[PBE] Fe9Pt2Ge in Cmmm, -0.5% uniaxial strain along [100]: calculated band gap Eg = 0.00 eV